DD-PBE0 on HSE06 geometries gives a P atom occupying an Al lattice site in α-aluminum oxide (charge -1, spin 1/2, about C3 symmetry, nucleus: Al with 6 O at 1.87 to 1.98 Å, 3.18 Å from the atom with the most spin) a quadrupole coupling eQVzz/h of ²⁷Al of 2.42 MHz and a net spin on the atom (in its Voronoi cell) of 0.009 electrons.